DFT results

r²SCAN+rVV10 with HSE06 band edges predicts that a ZrMo<sub>2</sub>(100) [Fd-3m] contact to Cu<sub>3</sub>VSe<sub>4</sub>(100) [P-43m] (remark: this method failed a lab check: a barrier's change between two metals on one substrate) has a Schottky barrier to the conduction band of 0.579 eV and a Schottky barrier to the valence band of 1.12 eV.

r²SCAN+rVV10 gives P-43n Ag3PO4(110) on Pn-3m Cu2O(110) a minimum distance across the interface d<sub>min</sub> of 1.82 Å.

r²SCAN+rVV10 with HSE06 band edges gives PtGeSe(010) [Pca2<sub>1</sub>] grown on ZnGa<sub>2</sub>O<sub>4</sub>(100) [Fd-3m] a valence band offset of the film with respect to the substrate of 3.53 eV and a conduction band offset of the film with respect to the substrate of 0.0127 eV.

r²SCAN+rVV10 predicts that P63/mmc Hf(10-11) on P21/c As2Se3(010) has a minimum distance across the interface d<sub>min</sub> of 2.57 Å and a dipole potential step across the interface of -0.701 eV.

r²SCAN+rVV10 gives Fm-3m Ag(110) on F-43m BP(110), fit 2 (remark: this method failed a lab check: work of separation) a work of separation of 1.44 J/m2.

r²SCAN+rVV10 gives Fm-3m Al(111) on P42/m La2Pd2O5(110) a minimum distance across the interface d<sub>min</sub> of 1.80 Å and a dipole potential step across the interface of 1.24 eV.

r²SCAN+rVV10 gives P4/mmm BaNb7O9(001) on Im-3m Ta(100) a work of separation of 2.28 J/m2, a minimum distance across the interface d<sub>min</sub> of 2.16 Å and a work function of the film minus that of the substrate of -0.951 eV.

r²SCAN+rVV10 with HSE06 band edges predicts that ScAlN<sub>2</sub>(010) [Pmc2<sub>1</sub>] [wurtzite (10-10)] grown on ScNbO<sub>4</sub>(010) [P2/c] has a valence band offset of the film with respect to the substrate of 2.52 eV and a conduction band offset of the film with respect to the substrate of 1.60 eV.

r²SCAN+rVV10 predicts that P-4m2 InGaP2(100) [zincblende (110)] on F-43m GaAs(110) has a work of separation of 1.84 J/m2, a minimum distance across the interface d<sub>min</sub> of 2.35 Å and a dipole potential step across the interface of 0.176 eV.

r²SCAN+rVV10 with HSE06 band edges predicts that RuAs<sub>2</sub>(010) [Pnnm] grown on ZnCN<sub>2</sub>(110) [I-42d], coincidence cell 2 has a valence band offset of the film with respect to the substrate of 1.19 eV and a conduction band offset of the film with respect to the substrate of -2.73 eV.

r²SCAN+rVV10 predicts that Ag(111) in contact with Sn-terminated Zr<sub>2</sub>SnC(0001) has a work of separation of 1.95 J/m2, an adhesion energy W<sub>ad</sub> (capped at twice the metal's surface energy) of 1.95 J/m2, a Young–Dupré contact angle of 54.7 ° and a metal–substrate distance of 2.49 Å.

DFT (r2SCAN) predicts that La<sub>3</sub>AsO<sub>6</sub> [No. 36] has a volume of 17.0 A^3/atom.

HSE06 with spin–orbit coupling predicts that the Ga<sub>0.25</sub>In<sub>0.75</sub>P/Ga<sub>0.375</sub>In<sub>0.625</sub>As interface, strained to InP (001) has a conduction band offset of the second layer with respect to the first layer of -0.419 eV, a valence band offset of the first layer with respect to the second layer of -0.382 eV, a computed E<sub>g</sub>(first layer) of 1.34 eV and a computed E<sub>g</sub>(second layer) of 0.536 eV.

r²SCAN+rVV10 with HSE06 band edges gives SiS<sub>2</sub>(110) [Ibam] grown on CuCrO<sub>2</sub>(11-20) [R-3m] a valence band offset of the film with respect to the substrate of -1.91 eV and a conduction band offset of the film with respect to the substrate of -1.29 eV.

r²SCAN+rVV10 with HSE06 band edges predicts that InGaSb<sub>2</sub>(100) [P-4m2] [zincblende (110)] grown on C(110) [Fd-3m] has a valence band offset of the film with respect to the substrate of 0.330 eV and a conduction band offset of the film with respect to the substrate of -4.86 eV.

r²SCAN+rVV10 with HSE06 band edges gives Sr<sub>2</sub>In<sub>2</sub>O<sub>5</sub>(100) [Ima2] grown on InP(100) [F-43m] a valence band offset of the film with respect to the substrate of -0.291 eV and a conduction band offset of the film with respect to the substrate of 0.625 eV.

r²SCAN+rVV10 gives Fm-3m Al(100) on Immm CsS(011) (remark: this method failed a lab check: work of separation) a work of separation of 0.268 J/m2.

r²SCAN+rVV10 with HSE06 band edges gives a NdZn(110) [Pm-3m] contact to ZnRh<sub>2</sub>O<sub>4</sub>(110) [Fd-3m] (remark: this method failed a lab check: a barrier's change between two metals on one substrate; 4f levels left out) a Schottky barrier to the conduction band of 1.34 eV and a Schottky barrier to the valence band of 1.59 eV.

r²SCAN+rVV10 with HSE06 band edges gives NiAl(110) in contact with Sc<sub>2</sub>O<sub>3</sub>(110) a Schottky barrier to the conduction band of 2.04 eV.

r²SCAN with HSE06 band edges gives Cr3Ca on amorphous ZrO2 (remark: a learned potential made the glass; doubtful) a Schottky barrier to the valence band of 4.36 eV.

DFT (r2SCAN) predicts that Nb<sub>3</sub>GaC [No. 221] has a D<sub>calc</sub> of 7.63 g/cm³, a decomposition energy (negative if stable) of 376 meV/atom, a cohesive energy per atom of 6.16 eV atom⁻¹ and a DOS at E<sub>F</sub> of 0.96 per eV per atom.

r²SCAN+rVV10 predicts that Fm-3m NaCl(110) on R-3m LiRhO2(10-14) has a work of separation of 0.839 J/m2, a minimum distance across the interface d<sub>min</sub> of 2.38 Å and a dipole potential step across the interface of -0.313 eV.

r²SCAN+rVV10 with HSE06 band edges gives P4/nmm ThOS(001) on Fdd2 Au2O3(110) a valence band offset of the film with respect to the substrate of -0.237 eV and a conduction band offset of the film with respect to the substrate of -0.890 eV.

r²SCAN+rVV10 with HSE06 band edges predicts that WTeSe on PtSe2 (remark: this method failed a lab check: barrier for holes) has a valence band offset of the bottom layer with respect to the top layer of -0.412 eV.

r²SCAN+rVV10 predicts that Pd(111) on YF3(010) (β-YF3 structure) (remark: this method failed a lab check: a work of adhesion's change between two substrates) has a work of separation of 0.500 J/m2, an adhesion energy W<sub>ad</sub> (capped at twice the metal's surface energy) of 0.498 J/m2 and a Young–Dupré contact angle of 137 °.

r²SCAN+rVV10 predicts that the 2D heterostructure MgPSe<sub>3</sub>/ZnPS<sub>3</sub> has an E<sub>b</sub> of 12.8 meV/Å², a d<sub>int</sub> of 3.56 Å and an interlayer dipole step of 0.0111 eV.

r²SCAN+rVV10 with HSE06 band edges predicts that R-3m RbTmS2(0001) on P-3m1 MgI2(0001) (remark: 4f levels left out) has a valence band offset of the film with respect to the substrate of 3.73 eV and a conduction band offset of the film with respect to the substrate of 2.78 eV.

r²SCAN+rVV10 with HSE06 band edges predicts that P21/m HfS3(001) on Ibam SiS2(110) has a valence band offset of the film with respect to the substrate of 0.270 eV and a conduction band offset of the film with respect to the substrate of -1.67 eV.

DFT (r2SCAN) gives LiSnSe<sub>2</sub> [No. 2] a D<sub>calc</sub> of 4.20 g/cm³, a decomposition energy (negative if stable) of 100 meV/atom and a cohesive energy per atom of 3.21 eV atom⁻¹.

DFT (r2SCAN) gives SrNi<sub>9</sub>P<sub>5</sub> [No. 194] a W<sub>adh</sub> with Cu(111) (DFT, r²SCAN) of 2.22 J/m2.

r²SCAN+rVV10 predicts that ScGe<sub>2</sub>(010) [Cmcm] grown on BaSiN<sub>2</sub>(010) [Cmce] has a minimum distance across the interface d<sub>min</sub> of 3.44 Å and a dipole potential step across the interface of 3.24 eV.

r²SCAN+rVV10 predicts that Nb<sub>2</sub>GaC(0001) [P6<sub>3</sub>/mmc] grown on NaErS<sub>2</sub>(10-14) [R-3m] (remark: this method failed a lab check: work of separation) has a work of separation of 1.76 J/m2.